According to BEEF-vdW, rhombohedral Ba2AuP(11-20) surface (R3m) (9.1 Å thick film) has a CBM depth below vacuum of 2.5 eV.
At the PBEsol level, monoclinic SrGeN2(001) surface (P2_1/c) (10.5 Å thick film) shows a CBM depth below vacuum of 1.9 eV.
According to HSE06, tetragonal RbCl2(100) surface (I4/mmm) (11.2 Å thick film) has a CBM depth below vacuum of 2.9 eV.
According to r2SCAN, monoclinic In2Te(110) surface (C2/m) (8.2 Å thick film) has a CBM depth below vacuum of 4.2 eV.
According to HSE06, orthorhombic In3Al2N2P3(010) surface (Imm2) (5.8 Å thick film) has a CBM depth below vacuum of 4.2 eV.
According to LDA, the (010) surface of CdZn4S3Te2 (Imm2) (8.1 Å film) has a CBM depth below vacuum of 4.0 eV.
According to r2SCAN, tetragonal Fr2SnI4(100) surface (I4/mmm) (15.3 Å thick film) has a CBM depth below vacuum of 3.3 eV.
According to HSE06, tetragonal LaCoPdP2(110) surface (P4/nmm) (4.1 Å thick film) (remark: doubtful) has a CBM depth below vacuum of 3.3 eV.
At the HSE06 level, trigonal InAl3PAs3(11-20) surface (P3m1) (8.1 Å thick film) shows a CBM depth below vacuum of 3.5 eV.
At the r²SCAN+D3(BJ) level, the (100) surface of Hg2ZnS3 (Cmc21) (12.1 Å film) shows a CBM depth below vacuum of 4.6 eV.
According to LDA, tetragonal YScIn2N4(110) surface (P4mm) (9.4 Å thick film) has a CBM depth below vacuum of 3.5 eV.
According to SCAN, a sheet of Bi2STeI2 (remark: doubtful) has a CBM depth below vacuum of 4.8 eV.
At the PBEsol+D3(BJ) level, tetragonal Cs2AgCl7(010) surface (I4/mmm) (15.1 Å thick film) shows a CBM depth below vacuum of 6.0 eV.
At the HISS level, the (010) surface of YO2 (C2/m) (7.4 Å film) shows a CBM depth below vacuum of 1.0 eV.
According to HSE06, rhombohedral CdHg3S2Te2(11-20) surface (R3m) (10.9 Å thick film) has a CBM depth below vacuum of 4.5 eV.
According to PBEsol, monoclinic Cd3Hg2S2Te3(010) surface (Cm) (6.6 Å thick film) has a CBM depth below vacuum of 4.1 eV.